Calculated properties

PBE run on B27 SiTi, vanadium substitutional on Ti, 12.5% V finished: density of states within about 0.4 eV of the Fermi level = 0.468 states/eV per atom
PBE run on PtGe2 [Pnnm], (010) surface, 15.7 Å film finished: surface energy = 1.02 J/m²